tetragonal Hf$_5$Si$_4$ [P4$_1$2$_1$2, no. 92], point defect Zr$_{\mathrm{Hf}}$ (6-fold site), sublattice concentration 1/20 by HSE06 -> substitutional energy -0.18 eV
tetragonal Ag$_4$BaPd$_2$ [I4/mmm, no. 139], (1 0 0) slab, 3.5 Å thick layer by PBEsol -> electron work function 4.65 eV
trigonal S$_3$Zr$_2$ [P$\bar{3}$1c, no. 163], neutral point defect Zr$_{\mathrm{i}}$, supercell of 40 atoms, under zirconium-rich conditions by LDA (remark: doubtful: it includes the strain energy of another functional's geometry) -> formation energy E$_f$ -1.46 eV
rhombohedral YC$_3$O$_6$H$_3$ [R3m, no. 160], neutral point defect V$_{\mathrm{C}}$, supercell size: 26 atoms by r2SCAN (remark: doubtful) -> calculated maximum gap around the Fermi energy 2.620 eV